First-principles data

According to HSE06, W on Hf's site next to a vacancy of O in monoclinic HfO2 (P21/c) (charge +2, spin 1, on the O site with 3 Hf at a mean 2.08 Å, about C1 symmetry, nucleus: Hf with 7 O at 2.04 to 2.35 Å, 3.48 Å from the atom with the most spin) (remark: hardly checked against measurements for such a metal; the isotropic part lacks core polarization) has a ¹⁷⁷Hf A-tensor eigenvalue of smallest magnitude of 11.3 MHz, an intermediate-magnitude principal value of the ¹⁷⁷Hf hyperfine tensor of 11.8 MHz and a ¹⁷⁷Hf HFC principal value A$_{ii}$ (greatest in magnitude) of 13.3 MHz.